crystal; space group; case; theory; remark; result
oxygen vacancy in amorphous In–Ga–Zn–O (In:Ga:Zn = 3:1:1); -; -; DD-PBE0; "a learned potential made the glass; not checked against measurements"; standard deviation over sites of the lowest single-hop vacancy migration barrier, charge +2 0.32 eV
α-cristobalite SiO2(101) with 4.9 OCH3 per nm²; -; recoil ejection of CH3 from the surface, CH3 with 1 C-O bond to the surface given a translational kick straight out along the normal, its C starting 1.02 Å under the highest atom, in a 1.63 nm² cell at 0 K; r2SCAN molecular dynamics; "not checked against measurements; the threshold for a recoil of one of its atoms alone could be quite different"; "minimum recoil kinetic energy needed to escape the surface 6.03 eV; threshold recoil energy / frozen-atom removal energy 1.34"
Ru(0001) (clean surface); -; Si atom (bonded to N and 3 C) of intact adsorbed trimethyl(pyrrolidino)silane, coverage = 0.99/nm2; r2SCAN ΔSCF on r2SCAN+rVV10 geometries; "its lab check passed, but had no case like this; the hole is probably overscreened in this small cell"; Fermi-referenced Si 2p3/2 XPS binding energy calibrated to a single measured peak 101.11 eV
splitting of adsorbed Ta(NH3)I2 into adsorbed Ta(NH2)I2 and one hydrogen adatom on the nitrogen-terminated (10-11) plane of epsilon-phase TaN; -; -; harmonic transition-state theory on r2SCAN+rVV10//rev-vdW-DF2; "the same calculation in rev-vdW-DF2 missed its lab check on barriers; the barrier may be too low, as DFT didn't follow the whole path; the barrier may be far too high, as the path may not begin at the reactant's lowest pose"; "log10 of the forward rate coefficient in s⁻¹ at 200 °C 0.0; log10 of the forward rate coefficient in s⁻¹ at 300 °C 2.1; log10 of the forward rate coefficient in s⁻¹ at 400 °C 3.6; log10 of the site-normalized backward rate constant in s⁻¹ at unit coverages, 300 °C -7.3"
bond cleavage in gaseous MoH6⁻ yielding MoH5⁻ and a neutral H atom; -; -; ωB97M-V//ωB97X-D3(BJ); not checked against measurements; ΔE_diss(0 K) 2.48 eV
gaseous ZnMe(py); -; name: methyl(pyridine)zinc; ωB97M-V//ωB97X-D3(BJ); not checked against measurements; adiabatic electron affinity (AEA) with the anion as a loose complex of fragments 0.59 eV
isolated TiO2(110) slab of 12 cation layers cleaved from bulk anatase (I41/amd); -; 1 H2O adsorbed on each surface per 25 Å² cell; r2SCAN+rVV10; "not checked against measurements; sensitive to the arrangement of H; the k-mesh can miss a band edge"; electron affinity E_vac − EC (bulk EC, avg. of both faces) 5.33 eV
clean m-ZrO2 (-111) surface; -; etch step F2(g) → F (on 1 O and 1 Zr) + F (on 1 Zr) (F2 breaking its F-F bond), cell area 1.33 nm²; HSE06-D3(BJ)//r2SCAN+rVV10; not checked against measurements; energy of the product state with respect to the non-interacting reactants -2.31 eV
Ir(111) (clean surface); -; intact adsorbed SiF2, coverage = 0.98/nm2; r2SCAN on r2SCAN+rVV10 geometries; -; adsorbate-modified work function 5.94 eV
gaseous Sn(SH)3; -; name: tris(sulfanyl)tin; ωB97M-V//ωB97X-D3(BJ); not checked against measurements; "IE_v 8.09 eV; adiabatic ionisation energy 7.19 eV; VEA 2.38 eV; EA_adiab 3.14 eV; VDE (anion) 3.66 eV"
Li2ZnGe; P6_3/mmc; r2SCAN-optimized geometry; r2SCAN + Boltzmann transport with a constant mean free path; "this method missed its lab check; the bands' parts of the mean Hall coefficient nearly cancel, so unequal scattering could change even its sign; so anisotropic that a polycrystal's value can lie far from the mean"; "Hall carrier concentration nH at 295 K (from the magnitude of the mean RH) 0.901 ×10²² cm⁻³; μ_Hall/ℓ (T = 295 K, MFP ℓ in nm) 1.38 cm2/V·s"
gas-phase reaction HfCp2I2 → HfCp2I + I; -; -; a collision-limit estimate on ωB97M-V//PBE0-D3(BJ); not checked against measurements; "upper limit of log10 k∞ (k∞ in s⁻¹) at 200 °C -15.5; upper limit of log10 k∞ (k∞ in s⁻¹) at 300 °C -9.9; upper limit of log10 k∞ (k∞ in s⁻¹) at 400 °C -5.9"
the gas-phase reaction Ta(NEt)(OiPr)3 → Ta(NEt)(OiPr)2 + OiPr; -; -; a collision-limit estimate on r2SCAN-D4//PBE0-D3(BJ); not checked against measurements; "upper limit of log10 k∞ (k∞ in s⁻¹) at 200 °C -30.4; upper limit of log10 k∞ (k∞ in s⁻¹) at 300 °C -21.4; upper limit of log10 k∞ (k∞ in s⁻¹) at 400 °C -15.0"
MIM capacitor of t-phase (P42/nmc) Hf0.5Zr0.5O2 (100) with its Ti-terminated TiN(111) top and bottom electrodes shorted; -; 8 cation planes thick, ordered alloy, clamped to the polar phase's lattice, pseudocubic indices, fourfold axis in the plane along the polar phase's long axis, rock-salt TiN strained to fit the film, abrupt single-domain model; PBEsol on r2SCAN+rVV10 geometries; not checked against measurements; OOP electric field magnitude in the film 0.0 MV/cm
gas-phase DEA reaction BH2(SiH3) + e⁻ → BH(SiH3)⁻ + H; -; -; CCSD(T)//ωB97X-D3(BJ); not checked against measurements; 0 K thermochemical limit for the reaction 3.29 eV
hydrogenated amorphous silicon-carbon alloy (a-SiC:H) with 42 at.% H (model composition Si40C44H60); -; reaction Si-Si + HCl → Si-Cl + H-Si of one molecule with one Si-Si bond, at one 2.49 Å bond picked for a low product, with the attacked Si bonded to 1 H, 2 C and 1 Si, and the leaving Si to 3 C and 1 Si at angles of 98°, 107° and 135° to the bond; transition-state theory on r2SCAN+rVV10; "not checked against measurements; the glass is a bond-switching model; the highest of 3 saddles; no tunnelling or back reaction"; "log10 prefactor (s⁻¹, incl. ZPE term, 25 °C) 14.1; log10 of the rate constant in s⁻¹ from the pre-reaction complex at 400 °C -0.7; log10 of the rate in s⁻¹, normalized per bond, at the equilibrium gas loading for 1 bar and 400 °C -10.8; log10 prefactor (s⁻¹, incl. ZPE term, 400 °C) 13.4; log10 of the rate constant in s⁻¹ from the pre-reaction complex at 900 °C 5.1; log10 of the rate in s⁻¹, normalized per bond, at the equilibrium gas loading for 1 bar and 900 °C -3.8"
tungsten disilicide; I4/mmm; C11b-type, under equal biaxial tensile strains in (001), zero stress normal to the plane; r2SCAN meta-GGA; -; out-of-plane strain at 12% biaxial strain -2.8 %
CaNiIn2; Cmcm; r2SCAN structure, axes a < c < b; r2SCAN meta-GGA; -; "ρλ along the a axis at constant λ 14.4 ×10⁻¹⁶ Ω m²; ρ₀λ product along b (constant mean free path approximation) 21.8 ×10⁻¹⁶ Ω m²; ρ₀λ product along c (constant mean free path approximation) 11.2 ×10⁻¹⁶ Ω m²; ρλ product (constant mean free path, from the direction-averaged conductivity) 14.7 ×10⁻¹⁶ Ω m²"
interstitial H near the interface of SiO2 on Si0.5Ge0.5(001) strained to Si; -; 1.8 Å into the amorphous SiO2 from interface 1, bonded to 1 Si at charge +1, bonded to 1 Si at charge -1; r2SCAN meta-GGA; "one site in one model; the same calculation in HSE06 missed its lab check"; Hubbard U of the defect level, U_eff, with q = 0 as the middle charge state 0.50 eV
lone ruthenium atom on a free-standing one-layer GaS membrane with one missing S atom in the top face; -; -; rev-vdW-DF2 on r2SCAN+rVV10 geometries; the same calculation in r2SCAN+rVV10 missed its lab check; "binding energy at the most stable site, relative to the free atom (positive = bound) 7.09 eV; energy change from an adatom on the pristine sheet to the most stable site -5.11 eV"
polar orthorhombic (Pca21) Hf0.5Zr0.5O2 with La on 3.12% of the cation sites and F on 1.56% of the anion sites; -; stress-free, one quasi-random Zr16Hf15LaO63F cell; r2SCAN+rVV10; -; "effective coordination number of La 7.0; average bond length lav of La 2.358 Å; effective coordination number of Hf 6.8; average bond length lav of Hf 2.135 Å; effective coordination number of Zr 6.7; average bond length lav of Zr 2.146 Å"
C on O's site in a stack of amorphous Al2O3 between Mo(110) electrodes; -; outermost electrode layer at interface 1, site coordinated by 1 Al + 3 Mo, 8.9×10¹³ cm⁻²; DFT (PBEsol); "one site in one model; the defect moves or rebonds away from this site"; Bader charge on C -1.34 e
OH-terminated amorphous Al2O3 (7.2 OH nm⁻²); -; "reaction [C2H3O2]* + Ru(tmm)(CO)3 → [C2H3O2]Ru(tmm)(CO)2* + CO (Ru(tmm)(CO)3 = tricarbonyl(trimethylenemethane)ruthenium) at a full inhibitor layer of acetic acid (bound by AcOH + OH* → C2H3O2* + H2O; 5.4 per nm²), less one molecule per cell,, 1.11 nm² slab cell, gas phase at 10 Pa"; transition-state theory on optB88-vdW//r2SCAN+rVV10; "not checked against measurements; an unconfirmed saddle; one patch of a glass that a learned potential made; the reference layer relaxed to a lower form; the slab has a lower form; with estimated vibrations"; "log10 of the net turnover frequency in s⁻¹ at 150 °C, neglecting competing reactions -15.3; log10 of the net turnover frequency in s⁻¹ at 250 °C, neglecting competing reactions -12.7; log10 of the net turnover frequency in s⁻¹ at 350 °C, neglecting competing reactions -10.9"
oxygen vacancy in amorphous In–Ga–Zn–O (In:Ga:Zn = 1:1:4); -; number of atoms: 156, sample index: 5; HSE06 + transition-state theory with r2SCAN prefactors; "a learned potential made the glass; not checked against measurements; corrected for the glass's own relaxation"; "log10 diffusion coefficient (cm²/s) of the defect with charge +2 at T = 100 °C -20.1; log10 diffusion coefficient (cm²/s) of the defect with charge +2 at T = 200 °C -16.1; log10 diffusion coefficient (cm²/s) of the defect with charge +2 at T = 300 °C -13.5; log10 diffusion coefficient (cm²/s) of the defect with charge +2 at T = 400 °C -11.7"